Simulation summary

| Formula | Symmetry | System | Functional | γ_surf [J m-2] |
|---|---|---|---|---|
| Ti9GeAs8 | P-6m2 | (10-10) surface | r²SCAN+rVV10 | 1.5 |